Crystal  Symmetry  Case  Theory  Density of states within about 0.4 eV of the Fermi level [states/eV per atom]
orthorhombic Au1 P1 Sr1  Pmmm, No. 47  neutral Sr monovacancy (V(Sr)) (next to 4 Au and 8 P), 24-atom simulation cell  WC  0.318